Calculated properties

When Al<sub>3</sub>Ga<sub>3</sub>InAs<sub>7</sub> (space group R3m) is calculated with PET-MAD-S 1.6 (machine-learned potential), the volume per atom is 24 Å³/atom.
When PtF<sub>2</sub> (platinum(II) fluoride) (space group P4<sub>2</sub>/mnm) is calculated with GGA-PBEsol (remark: doubtful: a missing or small moment may come from starting with too little spin, or none), the volume per atom is 14 Å³/atom.